{"formula": "SrGeTe2", "sg": "No. 166", "xc": "r2SCAN+rVV10", "magnetic moment [μ_B/atom]": 0.00}
{"formula": "ordered Sn0.75Ge0.25O2", "sg": "No. 71", "xc": "HSE", "magnetic moment [μ_B/atom]": 0.00}